DFT results

formula	space group	case	method	remark	result
a-InGaZnO (In:Ga:Zn = 1:1:2)	-	Ga atom (bonded to 4 O; 3.46 Å from the defect) at an O vacancy holding one H (charge -1; as H on metal; the missing O was bonded to 2 Ga and 1 Zn; nearest metals Ga at 1.5 Å, Ga at 1.7 Å, Zn at 2.1 Å, Zn at 3.2 Å and Zn at 3.4 Å)	r²SCAN	not checked against measurements; a learned potential made the glass; metals trap two of the electrons, and in HSE06 such forms are almost never as stable as charge +1; without the cell's charged background, about 0.2 eV higher per unit of positive charge; with the core hole its sign may differ	initial-state Ga 1s core-level binding energy shift relative to the Ga average in the defect-free film 0.09 eV; initial-state chemical shift of the Ga 1s XPS binding energy from the same atom's defect-free value -0.12 eV
2H-AlN	-	(V_N + Ga_Al) complex, charge 0, spin 1/2, about C1 symmetry, nucleus: Ga with 3 N at 1.97 to 2.00 Å, part of the defect and with the most spin	PBEsol on HSE06 geometries	-	Voronoi spin population of the atom 0.244 electrons
reaction O2* → 2 O* on Ru(10-15) precovered with 2.2 tmm per nm²	-	1.35 nm² cell, tmm: trimethylenemethane	harmonic transition-state theory on rev-vdW-DF2	this method missed its lab check on clean surfaces' barriers; counts from the reactant's rearranged layer; the search may have missed a lower arrangement of the layer; any barrier to entering the layer is left out; no saddle was found on the path	log10 of the reactive sticking coefficient at 300 °C, neglecting site blocking by the layer 0.0
SiC	No. 216	under uniaxial strain perpendicular to (100), in-plane lattice parameters fixed	GGA-PBEsol	not checked against measurements; in r2SCAN an instability sets in before the peak	ideal strength under uniaxial strain (first maximum of the true stress) 88.2 GPa; engineering strain at the peak of the tensile stress–strain curve 36 %